Calculated properties

KPI4 [C2] by r2SCAN+rVV10 → hole DOS mass mdh 5.0 m_0, effective density of states for holes at T = 300 K 2.8e+20 cm^-3, splitting of the top two valence bands 0.24 eV
C4H16In2N2S7Sb2 [C2/c] by r2SCAN+rVV10 → hole DOS mass mdh 6.8 m_0, effective density of states for holes at T = 300 K 4.4e+20 cm^-3, splitting of the top two valence bands 0.00 eV
monoclinic F6SnTi [P2/c] by r2SCAN+rVV10 → hole DOS mass mdh 4.7 m_0, effective density of states for holes at T = 300 K 2.6e+20 cm^-3, splitting of the top two valence bands 0.00 eV
BaBi2F12 [P-1] by r2SCAN+rVV10 → hole DOS mass mdh 29 m_0, effective density of states for holes at T = 300 K 3.9e+21 cm^-3, splitting of the top two valence bands 0.00 eV
monoclinic HfS6Ti [Pm] by r2SCAN+rVV10 → hole DOS mass mdh 1.8 m_0, effective density of states for holes at T = 300 K 6e+19 cm^-3, splitting of the top two valence bands 0.02 eV
LiCrBr4 [P2/m] by r2SCAN+U+rVV10 → hole DOS mass mdh 3.8 m_0, effective density of states for holes at T = 300 K 1.9e+20 cm^-3, ΔE to next VB (same spin) 0.08 eV
HgReO4 [P21/c] by r2SCAN+rVV10 → hole DOS mass mdh 6.0 m_0, effective density of states for holes at T = 300 K 3.7e+20 cm^-3, splitting of the top two valence bands 0.00 eV
orthorhombic hafnium triselenide (HfSe3) [Cmcm] by r2SCAN+rVV10 → hole DOS mass mdh 0.72 m_0, effective density of states for holes at T = 300 K 1.5e+19 cm^-3, splitting of the top two valence bands 0.06 eV
monoclinic Cl6RhTl [C2] by r2SCAN+rVV10 → hole DOS mass mdh 5.0 m_0, effective density of states for holes at T = 300 K 2.8e+20 cm^-3, splitting of the top two valence bands 0.17 eV
Ba(AsF6)2 [P-1] by r2SCAN+rVV10 → hole DOS mass mdh 22 m_0, effective density of states for holes at T = 300 K 2.7e+21 cm^-3, splitting of the top two valence bands 0.00 eV
monoclinic Bi4Br2Ru [C2/m] by r2SCAN+rVV10 → hole DOS mass mdh 7.0 m_0, effective density of states for holes at T = 300 K 4.6e+20 cm^-3, splitting of the top two valence bands 0.21 eV
monoclinic H2STl2 [C2/m] by r2SCAN+rVV10 → hole DOS mass mdh 3.2 m_0, effective density of states for holes at T = 300 K 1.4e+20 cm^-3, splitting of the top two valence bands 0.57 eV
monoclinic As2C4F18N2Zn [P21/c] by r2SCAN+rVV10 → hole DOS mass mdh 11 m_0, effective density of states for holes at T = 300 K 9.4e+20 cm^-3, splitting of the top two valence bands 0.00 eV
TaSe2 [Fmm2] by r2SCAN+rVV10 → hole DOS mass mdh 5.5 m_0, effective density of states for holes at T = 300 K 3.2e+20 cm^-3, ΔE to next VB (same spin) 0.14 eV
triclinic Sb2Se [P1] by r2SCAN+rVV10 → hole DOS mass mdh 1.2 m_0, effective density of states for holes at T = 300 K 3.2e+19 cm^-3, splitting of the top two valence bands 0.34 eV
orthorhombic germanium(II) bromide (GeBr2) [Cmce] by r2SCAN+rVV10 → hole DOS mass mdh 2.1 m_0, effective density of states for holes at T = 300 K 7.8e+19 cm^-3, splitting of the top two valence bands 0.17 eV
monoclinic Bi4S7Sn [P21/m] by r2SCAN+rVV10 → hole DOS mass mdh 0.65 m_0, effective density of states for holes at T = 300 K 1.3e+19 cm^-3, splitting of the top two valence bands 0.33 eV
triclinic Cl4CuZn [P-1] by r2SCAN+rVV10 → hole DOS mass mdh 4.7 m_0, effective density of states for holes at T = 300 K 2.6e+20 cm^-3, ΔE to next VB (same spin) 0.14 eV
SbBO3 [P-1] by r2SCAN+rVV10 → hole DOS mass mdh 1.1 m_0, effective density of states for holes at T = 300 K 2.8e+19 cm^-3, splitting of the top two valence bands 0.74 eV
orthorhombic CuLiS2Tl2 [Ibam] by r2SCAN+rVV10 → hole DOS mass mdh 1.2 m_0, effective density of states for holes at T = 300 K 3.4e+19 cm^-3, splitting of the top two valence bands 0.23 eV
triclinic Fe4SeTe3 [P1] by r2SCAN+rVV10 → hole DOS mass mdh 7.3 m_0, effective density of states for holes at T = 300 K 4.9e+20 cm^-3, ΔE to next VB (same spin) 0.06 eV
Ca(OH)Cl·4H2O [P-1] by r2SCAN+rVV10 → hole DOS mass mdh 10 m_0, effective density of states for holes at T = 300 K 8.3e+20 cm^-3, splitting of the top two valence bands 0.05 eV
monoclinic Cl4InLi [C2/m] by r2SCAN+rVV10 → hole DOS mass mdh 9.6 m_0, effective density of states for holes at T = 300 K 7.4e+20 cm^-3, splitting of the top two valence bands 0.09 eV
monoclinic F8Ge2Sn [C2/m] by r2SCAN+rVV10 → hole DOS mass mdh 6.8 m_0, effective density of states for holes at T = 300 K 4.4e+20 cm^-3, splitting of the top two valence bands 0.17 eV